The etch step CH3Cl(g) → CH3 (on 1 As) + Cl (on 1 In) (CH3Cl breaking its C-Cl bond) on bare InAs(110) slab (simulation cell of 1.57 nm²) was studied in r2SCAN+rVV10 (remark: charges from the smooth valence density), where its total Bader charge of the gas-derived atoms at the transition state equals -0.21 e and its total Bader charge of the gas-derived atoms in the adsorbed product state equals -0.81 e.